Simulation summary

r²SCAN run on CuNa4TeO6 [C2/c] finished: hole effective mass at 12° from the normal to the ab plane = 3.2 mₑ, hole effective mass at 12 degrees from the crystallographic a direction = 42 mₑ
r2SCAN with spin–orbit coupling run on NiCo2W [I4/mmm] finished: orbital moment per Co atom (M ∥ c) = 0.081 μ_B, Co orbital magnetic moment (spin quantization axis along a) = 0.075 μ_B
r2SCAN+rVV10 run on AgBSe2 [P-1] finished: elastic tensor component C45 = -0.2 GPa, elastic tensor component C46 = -0.8 GPa, elastic tensor component C56 = -2.0 GPa
r2SCAN+U run on CrAsO4 [Cmmm] finished: hole mass along the b-axis = 2.0 mₑ, effective mass of holes in the a direction = 2.6 mₑ, m*h,∥c = 3.2 mₑ
r2SCAN+rVV10 shifted to the HSE06 gap run on C3H5KO4 [P21/c] finished: photon energy hν at the 1 per micron onset of direct absorption = 7.01 eV, theoretical optical absorption onset relative to Eg = 0.07 eV, photon energy hν at the 10 per micron onset of direct absorption = 7.35 eV, direct absorption coefficient at 589 nm = 0.00 per μm, theoretical maximum power conversion efficiency of a 0.5 μm thick solar cell from direct absorption = 0.0 %
r²SCAN run on Ga4AgIr3La2 [P-4m2] finished: ρλ product along the least favorable axis = 38.2 ×10⁻¹⁶ Ω m²
HSE run on Li3AtCl2 [Imm2] finished: theoretical band gap = 4.22 eV
r2SCAN shifted to the HSE06 gap run on Cd3CeP3 [P63/mmc] finished: theoretical optical absorption onset relative to Eg = 0.04 eV, photon energy hν at the 10 per micron onset of direct absorption = 2.30 eV, direct absorption coefficient at 589 nm = 8.1 per μm, theoretical maximum power conversion efficiency of a 0.5 μm thick solar cell from direct absorption = 26.7 %
r²SCAN run on RhCaSr [Cmce] finished: ωp = 2.15 eV, √⟨v_F²⟩ = 3.73 ×10⁵ m/s, product of electrical resistivity ρ and carrier mean free path λ = 43.6 ×10⁻¹⁶ Ω m², minimum plasma frequency = 1.96 eV, maximum plasma frequency = 2.41 eV, resistivity × MFP along the best axis = 37.5 ×10⁻¹⁶ Ω m²
r²SCAN run on Au3V [P4/mmm] finished: Fermi-level DOS projected onto V 3d orbitals (per eV per V atom) = 0.77, Fermi-level DOS projected onto Au 5d orbitals (per eV per Au atom) = 0.086
r²SCAN run on Sn4Mg4Ba3 [Immm] finished: N(EF) = 0.11 per eV per atom
r2SCAN+U run on Mn3MgLa4O12 [P-1] finished: ⟨q_Bader⟩(La) = 2.15 e, ⟨q_Bader⟩(Mg) = 1.75 e, ⟨q_Bader⟩(Mn) = 1.87 e, ⟨q_Bader⟩(O) = -1.33 e
r²SCAN run on Mg2Rb2TeO6 [C2/m] finished: average Bader volume of Rb = 22.8 Å³, average Bader volume of Mg = 4.8 Å³, average Bader volume of Te = 8.7 Å³, average Bader volume of O = 15.8 Å³
r²SCAN run on Rh2SbAs [Pmn21] finished: color coordinate L* = 77, CIE a* = 0.00, color parameter b* = 5, C* (CIELAB color) = 5
r2SCAN+U run on TlMn(PO4)2 [R-3] finished: magnetic moment on the thallium atom = -0.08 μ_B, magnetic moment on the manganese atom = 2.59 μ_B
r²SCAN run on CaCTeO5 [Pbca] finished: electron effective mass mn* (density of states) = 2.7 mₑ, conduction band effective density of states Nc at room temperature = 1.1e+20 per cm³, spacing of the two lowest CBs = 0.00 eV, hole effective mass = 4.1 mₑ, mh* (DOS) = 3.4 mₑ, VB effective density of states at room temperature = 1.6e+20 per cm³
r²SCAN run on double perovskite TaLuBa2O6 finished: average Bader volume of Ba = 22.5 Å³, average Bader volume of Lu = 11.3 Å³, average Bader volume of Ta = 8.8 Å³, average Bader volume of O = 13.7 Å³
r²SCAN run on Ni2ScB [P6222] finished: volume-specific absorption cross-section σ_abs/V of a small sphere in H₂O (400–700 nm) = 13 μm²/μm³, volume-specific absorption cross-section σ_abs/V of a small sphere in H₂O (700–1350 nm) = 4.3 μm²/μm³
r²SCAN run on Ag4Sr2SbAs3 [P-4m2] finished: Fermi-level DOS projected onto Sr 4d orbitals (per eV per Sr atom) = 0.12, Fermi-level DOS projected onto Ag 4d orbitals (per eV per Ag atom) = 0.077, Fermi-level DOS projected onto Sb 5s orbitals (per eV per Sb atom) = 0.047, Fermi-level DOS projected onto Sb 5p orbitals (per eV per Sb atom) = 0.42, Fermi-level DOS projected onto As 4s orbitals (per eV per As atom) = 0.023, Fermi-level DOS projected onto As 4p orbitals (per eV per As atom) = 0.42
r2SCAN+rVV10 run on BiTlCs2 [P21/m] finished: energy above hull (E_hull) = 33 meV per atom, energy of cohesion = 2.04 eV atom⁻¹, density = 5.67 g/cc, formation energy E_f calculated with spin–orbit coupling (SOC) = -0.456 eV atom⁻¹
r²SCAN run on Zn2Pd3La2 [C2/m] finished: real part of the dielectric function at 633 nm = -1.6, Im(ε) at 633 nm = 14
r²SCAN run on ScMg2ZrAg2Au2 [P-4m2] finished: ωp = 4.60 eV, √⟨v_F²⟩ = 4.96 ×10⁵ m/s, product of electrical resistivity ρ and carrier mean free path λ = 12.5 ×10⁻¹⁶ Ω m², minimum plasma frequency = 4.55 eV, maximum plasma frequency = 4.71 eV, resistivity × MFP along the best axis = 12.1 ×10⁻¹⁶ Ω m²
r2SCAN+rVV10 run on TlSO2Cl [P21] finished: energy separation ΔE to the next valence band = 0.00 eV
r²SCAN run on Sn3Ni4La2Ge [P-4m2] finished: bandwidth of hyperbolic dispersion = 0.00 eV, average interband contribution to Im(ε) in the 800–2500 nm range = 26
r2SCAN shifted to the HSE06 gap run on FeMoGe [F-43m] finished: direct absorption coefficient at 589 nm = 110 per μm, theoretical maximum power conversion efficiency of a 0.5 μm thick solar cell from direct absorption = 8.8 %
r²SCAN run on ZnIrCoFe [F-43m] finished: wavelength of the dip in reflectivity = 460 nm, dip reflectance = 57 %
r²SCAN run on YSc3Pt4 [P4/mmm] finished: ρλ product along the least favorable axis = 8.75 ×10⁻¹⁶ Ω m²
r²SCAN run on SnAu2Tb2 [P4/mbm] finished: shear modulus of elasticity = 37.6 GPa, Young modulus = 99.2 GPa, ν = 0.32, density = 11.8 g/cc, bulk modulus under hydrostatic loading = 91.8 GPa, universal anisotropy index (5G_V/GR + KV/KR − 6) = 0.24
r²SCAN run on D03 Co3Fe finished: ⟨q_Bader⟩(Fe) = 0.25 e, ⟨q_Bader⟩(Co) = -0.08 e
r²SCAN run on Au3Na2RbP2 [R-3m] finished: shortest Au–P bond length = 2.42 Å, shortest Na–P bond length = 2.97 Å, shortest Rb–Au bond length = 3.60 Å
r²SCAN run on Ni2TiZr [P21/m] finished: bare conduction-electron plasma energy Ep = 3.07 eV, lowest unscreened intraband plasma energy over electric-field directions = 2.85 eV, lowest plasmon energy = 15.40 eV, solar absorptance at zero transmittance = 41 %, visible light transmittance of a 10 nm film = 20 %, bandwidth of hyperbolic dispersion = 0.00 eV
r²SCAN run on GaZrH [Pnma] finished: real part of the dielectric function at 633 nm = 3.3, Im(ε) at 633 nm = 20